We ran r2SCAN+D4 on tetragonal HfSeTa (P4/nmm) and found that its mass per unit volume is 12.02 g/cc, its signed distance to the hull of all other phases (positive above) is 434 meV per atom and its total density of states (TDOS) at E$_{F}$ is 0.67 per eV per atom. We ran r²SCAN on orthorhombic Ga$_{3}$Mg$_{2}$Mn (Cmcm) and found that its mass per unit volume is 5.11 g/cc, its signed distance to the hull of all other phases (positive above) is -10 meV per atom, its E$_{coh}$ per atom is 2.73 eV/atom and its total density of states (TDOS) at E$_{F}$ is 0.32 per eV per atom. When a (0001) slab of hexagonal Cu$_{3}$Ga (P6$_{3}$/mmc) is calculated with r²SCAN, the E$_{surf}$ is 1.30 J/m². We ran r²SCAN on monoclinic La$_{7}$Nb$_{24}$O$_{72}$Tl (Cm) and found that its mass per unit volume is 5.21 g/cc, its signed distance to the hull of all other phases (positive above) is 33 meV per atom and its E$_{coh}$ per atom is 6.76 eV/atom. When a (10-17) slab of rhombohedral Ga$_{2}$Nd$_{2}$Sb (R-3m) is calculated with r²SCAN, the E$_{surf}$ is 1.05 J/m². When Si-site vanadium in LTA-type zeolite O$_{2}$Si is calculated with the study of a defect in HSE06 (with r2SCAN's lattice and size correction), the HSE06 donor charge transition level below the conduction band minimum is 5.05 eV, the defect acceptor ionization energy E$_{A}$ − E$_{V}$ calculated with HSE06 is 5.02 eV and the HSE06-calculated depth ΔE of the deepest defect level from the closer of E$_{c}$ and E$_{v}$ is 2.33 eV. When tetragonal Au$_{2}$Sc$_{2}$Sn (P4/mbm) is calculated with r2SCAN+rVV10, the formation energy from the elements is -0.81 eV/atom. We ran r²SCAN on a (001) slab of tetragonal AgAl$_{3}$As$_{2}$Te$_{2}$ (P-4m2) and found that its ionization potential (IP) is 4.63 eV. We ran r²SCAN on chalcopyrite GaSb$_{0.5}$As$_{0.5}$ and found that its high-frequency dielectric constant ε$_{∞}$ (r2SCAN) is 13.50. When PtCd2In (P42/mnm) is calculated with r2SCAN+rVV10, the magnetic moment per atom is 0.00 μB per atom. When tetragonal Gd$_{3}$N$_{6}$V$_{2}$ (I4/mmm) is calculated with r²SCAN, the formation energy from the elements is -1.53 eV/atom. When rhombohedral AlLu$_{3}$O$_{6}$ (R-3) is calculated with DD-r2SCANH with spin-orbit coupling, the DD-r²SCANH E$_{g}$(min. direct) − E$_{g}$(fundamental) is 0.17 eV.